Simulation summary

formula & space group & theory & remark & net magnetic moment [μB per atom] & measured \\
\hline
Ta$_9$W intermetallic & Cmmm & r²SCAN & - & 0.00 & - \\
strontium niobium oxide Sr$_3$NbO$_5$ & P4/mmm & r2SCAN+rVV10 & the magnetic order is undecided & 0.00 & - \\
ordered Hf$_{0.5}$Zr$_{0.5}$O$_2$ & Pmma & r²SCAN & - & 0.00 & - \\
Na$_2$Si$_2$O$_5$ & I4$_1$ & r²SCAN & - & 0.00 & - \\
Ga(IO$_3$)$_3$ & P6$_3$ & HSE06+D3 & - & 0.00 & - \\
Ti$_4$TeO$_{11}$ & P$\bar{1}$ & HSE06 & - & 0.00 & - \\
sodium lithium tin telluride NaLiSn$_2$Te$_3$ & P6$_3$mc & r2SCANh & - & 0.00 & - \\
iron oxide Fe$_2$O$_3$ & C2/c & r2SCAN+U & - & 0.00 & Fe2O3 (γ): saturation moment per atom = 0.46 μB \\
CaLaSn2SiP3S12 & P1 & SCAN & - & 0.00 & - \\
strontium yttrium oxide Sr$_7$Y$_2$O$_{10}$ & R$\bar{3}$m & r2SCAN+rVV10 & - & 0.00 & - \\
rhenium ruthenium boride Re$_5$RuB$_2$ & Amm2 & PBEsol & - & 0.00 & - \\
LiCaAlN2 & P21/c & r2SCAN+rVV10 & - & 0.00 & - \\
scandium zirconium nitride ScZr$_2$N$_3$ & P6$_3$mc & r²SCAN & - & 0.00 & - \\
SbSeS5 & P1 & r2SCAN+rVV10 & - & 0.00 & - \\
Cs$_2$Mg$_2$(SO$_4$)$_3$ & P2$_1$3 & HSE06 & - & 0.00 & - \\
TlBaPbBiAsF$_5$ & P3m1 & rev-vdW-DF2 & - & 0.00 & - \\
barium strontium silicide BaSrSi & F$\bar{4}$3m & r2SCAN+rVV10 & - & 0.00 & - \\
barium lanthanum silicide Ba$_7$LaSi$_{16}$ & P$\bar{3}$m1 & r2SCAN+rVV10 & - & 0.00 & - \\
ZnCoS2 & P-4m2 & r²SCAN & - & 0.00 & - \\
Al3ReO8 & Cmmm & r²SCAN & - & 0.00 & - \\
tin sulfide SnS$_2$ & Fd$\bar{3}$m & HSE06 & - & 0.00 & - \\
NaInGeSe$_4$ & I$\bar{4}$ & r2SCAN+rVV10 & - & 0.00 & - \\
Mn6TeO12 & R-3 & r²SCAN & - & 0.00 & - \\
1T-Ta$_2$CS$_2$ & - & r²SCAN & - & 0.00 & - \\
BaMg$_2$Bi$_2$ intermetallic & Pnma & r²SCAN & - & 0.00 & - \\
osmium boride OsB$_4$ & P4$_2$/nmc & HSE06 & - & 0.00 & - \\
ordered W$_{0.5}$Mo$_{0.5}$B$_2$ & Pmmn & r²SCAN & - & 0.00 & - \\
CoAl(BO3)2 & R-3 & r2SCAN+U+rVV10 & - & 0.00 & - \\
strontium lanthanum silicide Sr$_7$LaSi$_{16}$ & P6/mmm & r2SCAN+rVV10 & - & 0.00 & - \\
ruthenium platinum phosphide RuPt$_2$P$_6$ & P$\bar{3}$1m & r²SCAN & - & 0.00 & - \\
CdAlGe$_3$Si$_3$AsS & R3m & HSEsol & - & 0.00 & - \\
spinel ZnAl$_2$S$_4$ & - & HSE06 & - & 0.00 & - \\